Simulation summary

* Tm2Ni2Al [Immm, No. 71], (0 1 0) surface, 5.3 Å thick: PBEsol net spin moment 0.46 μ_B/atom
* TiInNi2O6 [R3, No. 146]: MGGAC net spin moment 0.30 μ_B/atom
* CoAl5 [P-3m1, No. 164], (10-10) surface, 4.9 Å thick: HSE06 (remark: doubtful) net spin moment 0.29 μ_B/atom
* Sr3Co2O4Cl2 [I4/mmm, No. 139], (1 0 1) surface, 11.4 Å thick: r²SCAN+rVV10 net spin moment 0.46 μ_B/atom
* CuMoO4 [Cmcm], (110) surface, 9.6 Å film: MGGAC net spin moment 0.17 μ_B/atom
* L21 ErAu2In: EV93 net spin moment 0.66 μ_B/atom
* LiNd2O3H [Immm, No. 71], (0 1 0) surface, 3.6 Å thick: PBEsol net spin moment 0.86 μ_B/atom
* Co2PtNi2 [C2/m, No. 12]: r2SCAN net spin moment 1.12 μ_B/atom
* CeCo2Ge2 [I4/mmm, No. 139], (1 0 0) surface, 4.0 Å thick: PBEsol+SOC net spin moment 0.00 μ_B/atom
* cubic UN: PBEsol+SOC net spin moment 0.46 μ_B/atom
* MnC2O6 [R-3, No. 148], freestanding sheet, 2-layer: r²SCAN+rVV10 net spin moment 0.33 μ_B/atom
* FePd2Au [P4/mmm, No. 123]: rMS-RPBEl net spin moment 0.95 μ_B/atom
* DyNbO4 [C2/c, No. 15]: HISS net spin moment 0.83 μ_B/atom
* Mn3FeNi2 [P4/mmm, No. 123], (1 1 0) surface, 6.0 Å thick: r2SCAN net spin moment 2.68 μ_B/atom
* Fe3Pt2 [I4/mmm, No. 139], (0 0 1) surface, 9.2 Å thick: PBEsol net spin moment 1.91 μ_B/atom
* Ca2MnBr6 [C2/m, No. 12], freestanding sheet, layer count 1: r²SCAN+rVV10 net spin moment 0.56 μ_B/atom
* Mn2Co3Al [Cmmm, No. 65]: r²SCAN+rVV10 net spin moment 1.34 μ_B/atom
* MgHg2MnTe4 [P-4m2, No. 115]: r²SCAN+rVV10 net spin moment 0.62 μ_B/atom
* Ca2FeN2 [C2/m, No. 12], (0 0 1) surface, 22.5 Å thick: PBEsol (remark: not the ground state) net spin moment 0.39 μ_B/atom
* BaFe2H6, (10-11)-oriented film, thickness ≈ 9 Å, indices referred to the ordered cell, F substituted for the outermost H: HSE06 net spin moment 0.74 μ_B/atom
* HfMn4As2 [P42/mnm], (100) surface, 3.5 Å film: HSE06 net spin moment 2.39 μ_B/atom
* HfTa2Mn3 [P4/mmm, No. 123], (1 1 0) surface, 6.5 Å thick: r²SCAN+rVV10 net spin moment 0.80 μ_B/atom
* MnPdS2 [R-3m], (11-20) surface, 6.2 Å film: r2SCAN net spin moment 0.80 μ_B/atom
* CrGeO4 [I41md, No. 109], (1 1 0) surface, 6.6 Å thick: BEEF-vdW net spin moment 0.33 μ_B/atom